compound & symmetry & system & functional & lowest antisite pair formation energy [eV] \\
\hline
ZrNiSb & Pnma & elements: metals & r2SCAN & 2.77 \\
TcGe2 & I4/mmm & elements: metals & r2SCAN & 1.81 \\